Simulation summary

When a gain peak (mostly the O-H stretch of hydrogen-bonded OH bonded to Si) in the infrared difference spectrum (after less before, reacting groups only, field normal to the surface, 20 cm-1 line width) of the step O-SiMe3* + InMe3 → O-InMe2* + SiMe4 (earlier: SiMe3(NMe2) binds at O-H and loses NMe2 as HNMe2) on α-cristobalite SiO2(101) slab bearing 4.9 single silanols (≡Si-OH) per square nanometer of surface (1.6 nm² cell) is calculated with r²SCAN+rVV10 (remark: not checked against measurements; the product may have lower forms), the increase in IIR per cell, reported as one line of the same peak amplitude is 5.9 km/mol.